Q: What does HSE06 hybrid DFT give for Cd₃SnS₃Te (space group R3m, #160) (in the Cd₃ZnS₃Te lattice)?
A: The wavenumber of the lowest-lying optical phonon at the Brillouin zone centre (negative if imaginary) is 43.77 cm⁻¹.

Task: estimate the r2SCAN meta-GGA result for MgGeSb₂ (space group I4̄2d, #122) (under an applied pressure of 1.5 GPa).
Answer: calculated VBM–CBM gap 0.81 eV

Q: What does r2SCAN meta-GGA give for ordered Mg₀.₅Cd₀.₅Se₀.₂₅Te₀.₇₅ (space group Fmm2, #42)?
A: The volume is 32.6 A^3/atom.

Task: estimate the HSE06 hybrid DFT result for Ba₂CuAgGe₆ (space group Amm2, #38).
Answer: electronic DOS in a window of about ±0.4 eV centered on the Fermi energy 0.209 states/eV per atom and highest phonon frequency at q = 0 for the cell used in the calculation 208.7 cm⁻¹

Q: What does DFT (PBEsol) give for ordered In₀.₂Al₀.₈Sb (space group I4̄m2, #119) (remark: doubtful)?
A: The electron band mass is 0.13 m_e.

Q: What does r2SCAN meta-GGA give for BaNiZnBr₆ (space group P312, #149)?
A: The maximum spin magnetic moment on a single atom is 1.564 μ_B.

Q: What does optPBE-vdW give for Au₂N₂C₂SO (space group Pm, #6)?
A: The calculated lowest direct band-gap energy E_dir is 1.972 eV.

Task: estimate the TPSS result for HfRhPdAg (space group Pmmm, #47).
Answer: calculated VBM–CBM gap 0.00 eV

Q: What does HSE06 hybrid DFT give for Ca₂IrRhAg (space group Cm, #8)?
A: The electronic DOS in a window of about ±0.4 eV centered on the Fermi energy is 0.428 states/eV per atom and the highest phonon frequency at q = 0 for the cell used in the calculation is 245.5 cm⁻¹.

Q: What does optB88-vdW give for Rh₂Ni₃ (space group Immm, #71)?
A: The magnetic moment per atom is 0.42 μB/atom.

Q: What does r²SCAN+D3(BJ)-ATM give for Mo₂RuAl (space group P4mm, #99)?
A: The heat of formation is -0.16 eV per atom.

Task: estimate the M06-HF result for Cs2NaInBr5Cl (space group I4mm).
Answer: calculated VBM–CBM gap 8.72 eV

Task: estimate the r²SCAN+SOC result for CaMgIn (space group P4/nmm, #129).
Answer: heat of formation -0.42 eV per atom

Task: estimate the r2SCAN meta-GGA result for Cs₂CaH₂F₂ (space group I4/mmm, #139) (under an applied pressure of 2 GPa).
Answer: unit cell dimension a 4.459 Å, c-axis length 14.85 Å, volumetric mass density 3.891 g/cm^3, average nearest-neighbour interatomic distance 2.451 Å, shortest Ca–X distance (X in the first shell) 2.230 Å and maximum first-shell Ca–neighbour separation r_max 2.261 Å

Task: estimate the r²SCAN+D3(BJ)+SOC result for Mg₇In (space group Fm3̄m, #225).
Answer: electronic DOS in a window of about ±0.2 eV centered on the Fermi energy 0.391 states/eV per atom

Task: estimate the GFN1-xTB (tight binding) result for Cu2HgBr2ClI (space group P1).
Answer: volume 29.2 A^3/atom

Q: What does PBE0+SOC give for scheelite-type BaWO4 (space group I41/a)?
A: The wavenumber of the lowest-lying optical phonon at the Brillouin zone centre (negative if imaginary) is 64.48 cm⁻¹.

Q: What does GAM give for Sr8Pt2PdAu (space group P-1)?
A: The heat of formation is -0.34 eV per atom.

Q: What does BLYP give for CaAu₂Al (space group P6₃/mmc, #194)?
A: The heat of formation is -0.82 eV per atom.

Q: What does SevenNet-0 (machine-learned potential) give for Ni3In (space group Pm-3m)?
A: The volume is 13.0 A^3/atom.

Task: estimate the DFT (PBEsol) result for Ir2Ni4In2BC (space group I4/mmm).
Answer: wavenumber of the lowest-lying optical phonon at the Brillouin zone centre (negative if imaginary) 50.72 cm⁻¹

Task: estimate the MACE-MPA-0 (machine-learned potential) result for Zr₂NbCo₂ (space group Immm, #71).
Answer: K_0 156 GPa

Q: What does DFT (PBEsol) give for RuPt2Zn (space group I-4m2)?
A: The electronic DOS in a window of about ±0.2 eV centered on the Fermi energy is 0.992 states/eV per atom, the average v_F is 2.050 10⁵ m/s, the Hill shear modulus is 97.05 GPa, the modulus of elasticity (Hill average) is 258.2 GPa, the single-crystal elastic constant C11 is 338.1 GPa and the single-crystal elastic constant C12 is 211.2 GPa.

Task: estimate the r2SCAN meta-GGA result for Rb₂InBiBr₆ (space group R3, #146).
Answer: volume 40.2 A^3/atom